Calculated properties

Compound; System; Method; Remark; Minimum Hf–O bond length [angstrom]; Largest bonded Hf–O distance [angstrom]; Interatomic distance of the Hf-Cl bond (substrate to adsorbate) [angstrom]
amorphous HfO2 surface at a coverage of 6.7 OH per nm²; "surface Hf atom (bonded to 6 O, and to Cl of the adsorbate; 3.1 Å below the adsorbate-free surface's top heavy atom) beside the adsorbed product of the step O-H* + O-HfCl3* → (O)2HfCl2* + HCl (earlier: HfCl4 binds at O-H and loses Cl as HCl), coverage 0.84 per nm²"; r²SCAN+rVV10; "one small patch, and a learned potential made the glass; the product may have lower forms"; 2.02; 2.29; 2.71